{"formula": "TiNbMo₃Al", "sg": "Amm2, no. 38", "xc": "BEEF-vdW", "atomic volume [Å³ per atom]": 16.1}
{"formula": "Zn₂Cu", "sg": "P4/nmm, no. 129", "case": "biaxially strained by -1.2% in the (001) plane", "xc": "HISS", "atomic volume [Å³ per atom]": 13.6}
{"formula": "NbBSe", "sg": "R3̄m, no. 166", "case": "+1.5% axial strain in the [11̄00] direction", "xc": "r2SCAN+rVV10", "computed E_gap [eV]": 0.00}
{"formula": "Ca₂ZnO₃", "sg": "Immm, no. 71", "xc": "DD-r2SCANH", "computed E_gap [eV]": 5.31}